Formula & Space group & System & expt. & Method & Remark & Calculated E$_{g}$^dir [eV] \\
\hline
CdHg$_{2}$Se$_{2}$Te & Cmc2$_{1}$ & (1 1 0) surface, 6.6 Å thick film & - & sX-LDA & - & 1.793 \\
Al$_{5}$P$_{3}$As$_{2}$ & - & slab model of the (010) surface, parent-cubic {110} orientation, thickness of about 8 Å, with replacement of the outermost arsenic by antimony & - & HSE06 & - & 1.970 \\
BiAlO3 & - & (100) film, about 8 Å thick (on the ordered crystal's own axes), with Sc for the outermost Bi & - & HSEsol & - & 3.939 \\
Al$_{2}$GaInO$_{6}$ (001) & C2/c & 7.8 Å film & - & r2SCAN & - & 1.973 \\
PtS$_{2}$ (platinum(IV) sulfide) & R$\bar{3}$m & - & - & GW (G₀W₀@r2SCAN) & - & 1.910 \\
Cu2SnS3 & Fdd2 & (010) surface, 17.1 Å film & - & r2SCAN+SOC & - & 0.173 \\
Cd2ZnTe3 & Cc & (010) surface, 13.5 Å film & - & WC & - & 1.381 \\
Cu2InAlTe4 & I-42m & (100) surface, 15.2 Å film & - & WC & - & 0.731 \\
In2Te3 & C2/m & sheet, 1 layer & bulk In2Te3 (F-43m): smallest direct gap = 1.14 eV (298 K) & HSE06+D3 & - & 1.533 \\
SrAu$_{2}$SnSe$_{4}$ & I222 & (0 1 0) surface, 11.8 Å thick film & - & r2SCAN & - & 1.486 \\
Pb2CdSTe2 & P-3m1 & (11-20) surface, 10.8 Å film & - & HSE06 & - & 1.486 \\
Li$_{3}$NbO$_{4}$ (trilithium niobate) & I4/mmm & (1 0 0) surface, 4.1 Å thick film & - & r2SCAN & - & 4.142 \\
Ag$_{2}$S (silver(I) sulfide) & P2$_{1}$2$_{1}$2$_{1}$ & (0 0 1) surface, 10.6 Å thick film & bulk Ag2S (low-temperature monoclinic, P21/c): band gap = 1.0 eV (298 K) & r2SCAN & - & 0.505 \\
Cs3GaF6 & R-3 & (11-20) surface, 13.4 Å film & - & HSE06 & - & 6.968 \\
Ba$_{2}$SrS$_{3}$ & Immm & (0 1 0) surface, 9.3 Å thick film & - & HSEsol+SOC & - & 3.064 \\
CaO$_{4}$Cl$_{2}$ & Ccce & two-dimensional structure, thickness of 2 layers & - & rVV10 & - & 2.430 \\
Cs2TlAs & P21/m & (010) surface, 7.5 Å film & - & HSE12s & - & 0.858 \\
francium potassium aluminum chloride (Fr2KAlCl6) & No. 225 & (110)-oriented surface, 11.2-Å-thick slab & - & PBEsol & - & 4.001 \\
hexagonal barium dibromide & P$\bar{6}$2m & (10$\bar{1}$0) surface, 7.3 Å thick film & - & r2SCAN & - & 5.148 \\
MgPb$_{4}$S$_{4}$Se & Imm2 & (1 0 0) surface, 8.1 Å thick film & - & HSE06 & - & 2.113 \\
CoPTe & P2$_{1}$/c & - & - & HSE06 & doubtful & 1.093 \\
IrP$_{2}$ (iridium diphosphide) & P2$_{1}$/c & - & - & HSE06 & - & 2.165 \\
GaAlBAs$_{3}$ & Imm2 & (1 0 0) surface, 3.8 Å thick film & - & r2SCAN+D3(BJ) & - & 1.526 \\
K2PtAs2 & Cmcm & - & - & HSE06 & - & 1.031 \\